Computed values

Compound  Case  Theory  Remark  ¹⁷O C_Q [MHz]
amorphous-phase InGaZnO4  O atom (bonded to 1 In, 1 Ga and 1 Zn; 2.76 Å from the defect) at an O vacancy holding one H (charge -1; as H on metal; the missing O was bonded to 1 Ga and 2 Zn; nearest metals Ga at 1.7 Å, Zn at 1.9 Å, Zn at 2.1 Å, Ga at 3.2 Å and Ga at 3.6 Å)  HSE06 on r2SCAN geometries  such values missed their lab check; a learned potential made the glass; it may ionize in a larger cell; metals trap two of the electrons, and in HSE06 such forms are almost never as stable as charge +1  5.45